Q: What does r²SCAN with independent particles and HSE06's gap, at long wavelengths give for Mg2LiNaCl6 [C2/m, #12] (gap: HSE06, wavelength: 589, thickness: 500)?
A: The long-wavelength refractive index (IPA) is 1.66 and the independent-particle birefringence Δn in the long-wavelength limit is 0.014.

Task: estimate the r²SCAN+D4 with independent particles and HSE06's gap, at long wavelengths result for ThTeF2 [Pmmn, #59] (gap: HSE06, wavelength: 500, thickness: 500).
Answer: long-wavelength refractive index (IPA) 2.60 and independent-particle birefringence Δn in the long-wavelength limit 0.301

Q: What does r²SCAN with independent particles and HSE06's gap, at long wavelengths give for NaLuTe2 [R-3m] (gap: HSE06, wavelength: 589, thickness: 500)?
A: The long-wavelength refractive index (IPA) is 2.55 and the independent-particle birefringence Δn in the long-wavelength limit is 0.162.

Q: What does r²SCAN+rVV10 with independent particles and HSE06's gap, at long wavelengths give for Cs3MgBrCl4 [I4/mcm] (gap: HSE06, wavelength: 589, thickness: 500)?
A: The long-wavelength refractive index (IPA) is 1.64 and the independent-particle birefringence Δn in the long-wavelength limit is 0.003.

Q: What does r²SCAN with independent particles and HSE06's gap, at long wavelengths give for ZnKP [P-6m2, #187] (gap: HSE06, wavelength: 589, thickness: 500)?
A: The long-wavelength refractive index (IPA) is 2.60 and the independent-particle birefringence Δn in the long-wavelength limit is 0.676.

Experiment gives LaAlO3 (R-3c) a refractive index of 2 (single crystal, at 611 nm).
Q: What does r²SCAN with independent particles and HSE06's gap, at long wavelengths give for rhombohedral LAO [R-3c, #167] (gap: HSE06, wavelength: 589, thickness: 500)?
A: The long-wavelength refractive index (IPA) is 2.02 and the independent-particle birefringence Δn in the long-wavelength limit is 0.012.

Q: What does r²SCAN with independent particles and HSE06's gap, at long wavelengths give for In2MgO2Cl4 [C2/m, #12] (gap: HSE06, wavelength: 589, thickness: 500)?
A: The long-wavelength refractive index (IPA) is 1.82 and the independent-particle birefringence Δn in the long-wavelength limit is 0.056.

Task: estimate the r²SCAN with independent particles and HSE06's gap, at long wavelengths result for MgAl2S4 [I-4] (gap: HSE06, wavelength: 589, thickness: 500).
Answer: long-wavelength refractive index (IPA) 2.07 and independent-particle birefringence Δn in the long-wavelength limit 0.006

Q: What does r²SCAN+rVV10 with independent particles and HSE06's gap, at long wavelengths give for cadmium iodate [C2/c, #15] (gap: HSE06, wavelength: 589, thickness: 500)?
A: The long-wavelength refractive index (IPA) is 2.13 and the independent-particle birefringence Δn in the long-wavelength limit is 0.217.